First-principles data

| Compound | Symmetry | System | Theory | Remark | Result |
|---|---|---|---|---|---|
| WS2 | - | primary knock-on sulfur atom, 2H polytype, bonded to 3 W, 150-atom cell at 0 K, at r2SCAN+rVV10's lattice, kicked about 3° off [0001], 47° from pointing at a bonded neighbour, on a line that passes 0.2 Å from the S atom 3.1 Å ahead | r2SCAN molecular dynamics | may be off, as a trajectory didn't conserve energy well | maximum displacement of the primary knock-on atom after a recoil of 35.7 eV 4.73 Å |
| Hf-O bond-breaking reaction in wet etching of Hf silicate by aqueous HCl (cluster model HfF3-OSi(OH)3) | - | 3 further explicit waters, etchant at 1 mol/L, its parts already together, a path on which the metal first binds the new group | PBE0-D3(BJ)/SMD//B3LYP-D4 | this method missed its lab check; the change with temperature is unreliable; the metal has fewer neighbors than in many solids, so may react far more easily than its film; the metal may hold too few waters; ωB97M-V's barriers on metals are below measured ones; forms with a further bridge, which can be much lower, were left out | log10 of the reaction rate per bond in 1/s from the Eyring equation at 80 °C with the preassociated etchant complex at 1 M 6.1 |
| Mg3CdTe4 | P-43m | Cl at an interstitial site, an ordered alloy | HSE06 | a lower state may be missing; spin-orbit coupling matters here, and is left out; the host's gap may be too narrow; the guest may have taken a host atom's site; this method missed its lab check | transition level (−/+) above E_v 0.93 eV; transition level (−/+) below E_c 1.83 eV |
| H abstraction from adsorbed SiHOC(CH3)(CHC(CH3)(O)), giving SiOC(CH3)(CHC(CH3)(O))* + H*, on Ir(100) | - | - | r2SCAN+rVV10//rev-vdW-DF2 | the same calculation in rev-vdW-DF2 missed its lab check; the barrier may be far too high, as the top wasn't joined to the reactant; no saddle, as the path falls straight to the products | activation energy along the proposed path, from the adsorbed reactant 0.39 eV |